* Ga solute at the fcc Cu Σ5 (001) twist grain boundary, substituting for Cu 1.1 Å from the boundary plane, one solute atom per 0.64 nm²: r²SCAN (remark: this method missed its lab check) solute segregation energy, referenced to a substitutional site in bulk Cu (negative values favour segregation) -0.12 eV